DFT (r2SCAN) gives Pb2ZrTiO6 (Pm) (remark: doubtful: the cell and its end members may not have kept one structure) a ΔH_mix relative to PbTiO3 (P21/m) and PbZrO3 (P21/m) of 41.80 meV per atom.